Computed values

Formula & Space group & Case & Method & Remark & Electron effective mass [mₑ] \\
\hline
GeNiO$_3$ & R32, no. 155 & R32 order with 88% unlike pairs & r2SCAN meta-GGA & not the ground state & 0.30 \\
Sn2SeTe & Cm & -0.5% uniaxial strain along [100] & MS0 & - & 0.16 \\
O$_7$SrTi$_3$ & P2$_1$/m, no. 11 & -2% uniaxial strain along [100] & DFT (PBEsol) & - & 1.68 \\
GaInSTe & R3m, no. 160 & - & r2SCAN+D3(BJ) & - & 0.15 \\
MoO$_4$Sr & I4$_1$/amd, no. 141 & - & r2SCAN meta-GGA & - & 1.22 \\
Li$_3$O$_4$Ta & Pmn2$_1$, no. 31 & at 7.5 GPa & DFT (PBEsol) & - & 0.99 \\
SrB2PtO6 & R-3 & -3.6% biaxial strain in the (0001) plane & r2SCAN meta-GGA & - & 2.22 \\
CaO$_8$S$_2$Sr & R$\bar{3}$, no. 148 & +1.6% uniaxial strain along [0001] & DFT (PBEsol) & - & 0.49 \\